DFT results

r2SCAN gives ZnPtHfSc in F-43m an average QTAIM atomic volume of Sc of 10.6 Å^3, an average QTAIM atomic volume of Hf of 14.8 Å^3, an average QTAIM atomic volume of Pt of 28.3 Å^3 and an average QTAIM atomic volume of Zn of 18.4 Å^3.
r2SCAN+rVV10 predicts that the Mössbauer hyperfine parameters of 121Sb in CaSb2 in Cmcm has an average isomer shift relative to InSb of -1.44 mm/s.